DFT results

initially clean m-HfO2(-111) with an adsorbed HCl density of 10.7 × 10¹⁴ cm⁻², 1.31 nm² cell
functional: rev-vdW-DF2//r2SCAN+rVV10
remark: a rebuilt layer, which a real surface needn't reach
modification-induced vacuum level shift, measured against the potential deep inside the slab: 1.86 eV

α-cristobalite SiO2(101) with 4.9 single silanols per nm², after adsorbing 1.2 HCl per nm², 1.63 nm² cell
functional: rev-vdW-DF2//r2SCAN+rVV10
modification-induced vacuum level shift, measured against the potential deep inside the slab: 0.26 eV